First-principles data

Task: estimate the r2SCAN-D4//ωB97X-D3(BJ) result for the gas-phase dissociative ionization e⁻ + AcOnBu → CH3CH2CH2CHOC(O)CH3 + H⁺ + 2 e⁻ (parent molecule: butyl acetate).
Answer: thermochemical threshold at 0 K 17.49 eV

Task: estimate the B2GP-PLYP-D3(BJ)//ωB97X-D3(BJ) result for the gas-phase dissociative electron attachment e⁻ + ZrCl3(OtBu) → ZrCl3 + OtBu⁻ (remark: not checked against measurements).
Answer: thermochemical threshold at 0 K 3.51 eV

Q: What does r2SCAN-D4//ωB97X-D3(BJ) give for the gas-phase DEA reaction ReO2F + e⁻ → ReOF⁻ + O (remark: not checked against measurements)?
A: The thermochemical threshold at 0 K is 5.07 eV.

Task: estimate the ωB97M-V//ωB97X-D3(BJ) result for dissociative electron attachment to gas-phase CF3OH yielding F⁻ and CF2OH (parent molecule: trifluoromethanol) (remark: not checked against measurements).
Answer: thermochemical threshold at 0 K 2.17 eV

Q: What does B2GP-PLYP-D3(BJ)//ωB97X-D3(BJ) give for the gas-phase ion-pair dissociation e⁻ + WCl5(AsH3) → WCl4(AsH3)⁺ + Cl⁻ + e⁻ (remark: not checked against measurements)?
A: The thermochemical threshold at 0 K is 6.85 eV.

Q: What does B2GP-PLYP-D3(BJ)//ωB97X-D3(BJ) give for the gas-phase ion-pair formation e⁻ + BH(OMe)2 → BH(OMe)⁺ + OCH3⁻ + e⁻ (remark: not checked against measurements)?
A: The thermochemical threshold at 0 K is 10.55 eV.

Q: What does B2GP-PLYP-D3(BJ)//ωB97X-D3(BJ) give for the gas-phase dissociative electron attachment e⁻ + SiF2(NEt2) → SiF2 + NEt2⁻ (remark: not checked against measurements)?
A: The thermochemical threshold at 0 K is 1.41 eV.

Q: What does CCSD(T)//ωB97X-D3(BJ) give for dissociative electron ionisation of an isolated Ru(CO)3(N2) molecule into Ru(CO)2(N2)⁺, neutral CO and 2 outgoing electrons (remark: not checked against measurements; a large triples correction)?
A: The thermochemical threshold at 0 K is 9.03 eV.

Q: What does CCSD(T)//ωB97X-D3(BJ) give for the gas-phase dissociative ionization e⁻ + SiMe2Br2 → SiMeBr2⁺ + CH3 + 2 e⁻ (remark: not checked against measurements)?
A: The thermochemical threshold at 0 K is 11.05 eV.

Q: What does PBE0-D3(BJ)//ωB97X-D3(BJ) give for the gas-phase reaction e + CHFBr2 → CHBr2 + F⁺ + 2e?
A: The thermochemical threshold at 0 K is 21.90 eV.

Q: What does r2SCAN-D4//ωB97X-D3(BJ) give for the gas-phase dissociative ionization e⁻ + RhF(CO)3 → RhF(CO)2⁺ + CO + 2 e⁻ (remark: not checked against measurements)?
A: The thermochemical threshold at 0 K is 10.91 eV.

Task: estimate the r2SCAN-D4//ωB97X-D3(BJ) result for the gas-phase dissociative electron attachment e⁻ + BH3(NH3) → BH2(NH3) + H⁻ (remark: not checked against measurements).
Answer: thermochemical threshold at 0 K 3.43 eV